Calculations on the gas-phase reaction Zr(NMe2)4(SMe2) → Zr(NMe2)4 + Me2S with PBE0-D3(BJ) yield a reactant Zr-S distance to the leaving group of 2.950 Å, a Σ(Wiberg-Mayer bond orders) to the leaving ligand of 0.22, a relaxed force constant of the bond that breaks of 29 N/m, a net Bader charge on the leaving group in the reactant of 0.04 e and an electronic dissociation energy to frozen fragments of 71 kJ mol⁻¹.